Calculated properties

With ωB97M-V//r2SCAN+rVV10, we obtain for the reaction [C5H7O2]* + HfCl4 → Cl* + [C5H7O2]HfCl3* at a full inhibitor layer of acetylacetone (enol) (bound by Hacac + OH* → C5H7O2* + H2O; 2.0 per nm²), less one molecule per cell, on amorphous TiO2 with 4.1 OH/nm² (1.46 nm² supercell) (remark: not checked against measurements; from a constrained structure, not a true saddle; one patch of a glass that a learned potential made) a transition-state energy (relative to the separated reactants) of -1.28 eV and an activation barrier (from the adsorbed state) of 0.62 eV.
With ωB97X-D3(BJ), we obtain for the gas-phase oxidative addition Ir(MeCp) + HI → IrH(MeCp)I an activation entropy at 298 K and 1 bar (from separated reactants, triplet path) of -130.0 J/(mol K) and a zero-point contribution to the activation enthalpy (from separated reactants, triplet path) of 1.9 kJ/mol.
With RPBE on rescaled PBEsol geometries, we obtain for the (3-1-20) surface of Ru [P63/mmc] (unreconstructed, terrace ending in a close pair of planes, vicinal to (10-10), lowest-energy edge termination in PBEsol, whose least coordinated atom is Ru with 7 neighbours) (remark: not checked against measurements) a work function of 4.32 eV. Experiment gives Ru (hcp, P63/mmc) a work function of 4.52 eV (photoelectric).
Calculations on a Ga atom (bonded to 4 O; 3.81 Å from the defect) at an O vacancy (charge 0; the missing O was bonded to 1 In, 1 Ga and 2 Zn; nearest metals Ga at 1.6 Å, Zn at 1.7 Å, In at 2.4 Å, Zn at 2.6 Å and Zn at 3.3 Å) in amorphous indium gallium zinc oxide with an atomic ratio of In:Ga:Zn = 1:1:4 with HSE06 on r2SCAN geometries (remark: such values missed their lab check; a learned potential made the glass) yield a quadrupole coupling C_Q of ⁷¹Ga of 10.1 MHz.
Calculations on the reaction cyclo[C(CH2CH3)(SiH2)CHCHCHCH]* → cyclo[C(CH2CH3)(SiH)CHCHCHCH]* + H* on Si-terminated CoSi2(111) with harmonic transition-state theory on r2SCAN+rVV10//rev-vdW-DF2 (remark: the same calculation in rev-vdW-DF2 missed its lab check on barriers) yield a log10 of the forward rate constant in s⁻¹ (200 °C) of 11.8, a log10 of the forward rate constant in s⁻¹ (300 °C) of 12.3, a log10 of the forward rate constant in s⁻¹ (400 °C) of 12.6 and a log10 of the backward rate constant in s⁻¹ (300 °C, per site at unit coverages) of 7.7.
Calculations on single Au atom on free-standing monolayer 1H-MoS2 with a V_MoS3 vacancy complex (one Mo and three neighbouring S, cut from the upper face) (adsorbed state for incidence from below) with r2SCAN+rVV10 yield a Bader charge of Au of -0.09 e, a Hirshfeld moment of Au of 0.02 μB, a net spin moment of 1 μB, a shortest Au-S distance of 2.55 Å and a shortest Au-Mo distance of 2.70 Å.
Calculations on an In atom (neighbours O at 2.07, 2.07, 2.15 and 2.19 Å; H at 2.00 Å; nearest metal Zn at 3.03 Å; 2.0 Å from the defect) at an O vacancy holding one H (charge 0; as H on metal; the missing O was bonded to 2 In and 1 Zn; nearest metals In at 2.3 Å, Zn at 2.5 Å, Zn at 2.6 Å, In at 2.7 Å and In at 2.8 Å) in amorphous indium-zinc oxide (1:5 In:Zn) with HSE06 on r2SCAN geometries (remark: not checked against measurements; a learned potential made the glass; the structure isn't a minimum in HSE06; this method's Ga and In couplings were 30 to 70% too small in two measured radicals; the isotropic part lacks core polarization; this form is never the stable one in HSE06) yield an isotropic ¹¹⁵In hyperfine coupling of 41.0 MHz, a principal ¹¹⁵In hyperfine value (smallest in size) of 35.1 MHz, a principal ¹¹⁵In hyperfine value (middle in size) of 35.5 MHz and a principal ¹¹⁵In hyperfine value (largest in size) of 52.6 MHz.
With CCSD(T)//ωB97X-D3(BJ), we obtain for the dissociative attachment of a free electron to N2H (gas phase, products NH⁻ and N) (parent molecule: diazenyl radical) (remark: not checked against measurements; the neutral has a lower form) a thermochemical threshold energy at 0 K of 5.53 eV.
With HSE, we obtain for an As dangling-bond defect (two Ga back bonds) in the near-interface region of the Al2O3/GaAs(001) stack with As-terminated GaAs (in the GaAs, 0.7 Å away from interface 1 with Al2O3, top (001) face, arsenic termination) (remark: one site in one model; a metastable level; this method failed its lab check on Si and SiC) a transition level above valence band of GaAs (+1/0) of 1.06 eV, a transition level below conduction band of GaAs (+1/0) of 0.19 eV, a transition level above valence band of amorphous Al2O3 (+1/0) of 5.04 eV, a transition level below conduction band of amorphous Al2O3 (+1/0) of 0.40 eV, a transition level above valence band of GaAs (0/-1) of 0.67 eV and a transition level below conduction band of GaAs (0/-1) of 0.58 eV.
Calculations on a surface Hf atom (bonded to 6 O and H; 1.6 Å below the adsorbate-free surface's top heavy atom; one of 2 alike) beside intact adsorbed Si2H6 on HfO2(-111) (monoclinic, hydroxylated, 2.3 terminal OH nm⁻² + 2.3 bridging OH nm⁻²) (adsorbed at an areal density of 0.76/nm²) with PBEsol ΔSCF on r2SCAN+rVV10 geometries (remark: its lab check passed, but had no case like this; less sure for a transition metal in a compound) yield a core-level Hf 4f7/2 binding-energy shift (relative to the substrate's own line) of 0.01 eV.
With PBEsol + Boltzmann transport with electron-phonon scattering, we obtain for L12 PdCu3 (remark: the same calculation in r2SCAN missed its lab check) a phonon-limited resistivity at 295 K of 2.64 μΩ cm and an electron mean free path at 295 K, as ρλ over the phonon-limited resistivity of 30.5 nm.
Calculations on an O atom (in MoO2; bonded to Mo, and to 3 Co of the surface) of the adsorbed product of the step MoO2Cl* → MoO2* + Cl* (earlier: MoO2Cl2 dissociates at its bond to Cl) on bare (0001)-oriented cobalt surface (adsorbed at an areal density of 1.19/nm²) with r2SCAN ΔSCF on r2SCAN+rVV10 geometries (remark: its lab check passed, but had no case like this; the product may have lower forms) yield a core-level O 1s binding energy (from the Fermi level, calibrated to one measured line) of 530.31 eV.